Formula, Symmetry, Method, Mean distance from the Ni site to its 12 nearest neighbours [Å]
Co2NiCu, Cm, PBEsol, 2.473